Simulation summary

Calculations on divanadium phosphide (V2P) [Pnma] with r²SCAN yield a mean linear thermal expansion at 300 K in the full quasi-harmonic approximation by r2SCAN of 8.7 10⁻⁶/K and a share of the positive part of the expansion at 300 K that modes with a negative Grüneisen parameter cancel, by r2SCAN of 0.00 %. Calculations on AgIn3As2Te2 [P-4m2] (temperature: 300) with Boltzmann equation in the hybrid HSE06 (remark: k-mesh untested) yield a mean lattice thermal conductivity at 300 K by the Boltzmann equation in HSE06 of 2.96 W/(m K), a lattice thermal conductivity in its worst direction at 300 K by the Boltzmann equation in HSE06 of 1.83 W/(m K) and a ratio of the best direction's lattice thermal conductivity to the worst's at 300 K by the Boltzmann equation in HSE06 of 1.92. With r²SCAN, we obtain for LuPdSn [P-62m] a product of λ and the phonons' mean square energy in r2SCAN of 42 meV² and a logarithmic mean energy of the phonons that couple in r2SCAN of 7.4 meV. Calculations on CdZn2Se3 [Cc] with r2SCAN+rVV10 yield a shear modulus of 23 GPa and a Young's modulus of 62 GPa. With r²SCAN, we obtain for Nb4GaC2 [Cmcm] a density of 7.91 g/cm³, an energy above competing phases of 26 meV/atom, a cohesive energy of 6.85 eV/atom and a states at Fermi level of 0.42 per eV per atom. Calculations on the (001) surface of SnSe [I4mm] with r2SCAN+rVV10 (remark: may be polar) yield a surface energy of 0.35 J/m². Calculations on the (10-14) facet of copper(III) oxide (Cu2O3) [R-3c] with r2SCAN+U (remark: may be polar) yield a surface energy of 1.30 J/m². Calculations on Ti5In2Sn [I4/mmm] with r²SCAN yield a density of 6.55 g/cm³, an energy above competing phases of 8 meV/atom, a cohesive energy of 4.23 eV/atom and a states at Fermi level of 0.60 per eV per atom. Calculations on Hf4C3O [Cmmm] with the Boltzmann equation for a metal (on r2SCAN's electron-phonon coupling, with PBEsol's spin-orbit correction) yield a mean free path of electrons at 300 K in r2SCAN, with any correction for spin-orbit coupling of 9.9 nm, a phonon-limited resistivity at 300 K of 15.79 μΩ cm, a resistivity at 300 K of a square wire 8 nm wide in r2SCAN, with any correction for spin-orbit coupling of 22.8 μΩ cm, a Drude lifetime of the electrons at 300 K in r2SCAN, with any correction for spin-orbit coupling of 11.5 fs, a ratio of the highest to the lowest resistivity by direction in r2SCAN, with any correction for spin-orbit coupling of 1.32 and a phonon-limited resistivity at 300 K along the best direction in r2SCAN, with any correction for spin-orbit coupling of 14.14 μΩ cm. Calculations on Ag2GaTe3 [Cc] with r2SCAN+rVV10 yield a shear modulus of 9 GPa and a Young's modulus of 26 GPa. With r2SCAN+rVV10, we obtain for In2AlN3 [Cmc2_1] a density of 6.09 g/cm³ and a cohesive energy of 4.49 eV/atom. With r2SCAN+U, we obtain for SrMnF4 [I4_1/a] a calculated least direct gap of 4.72 eV.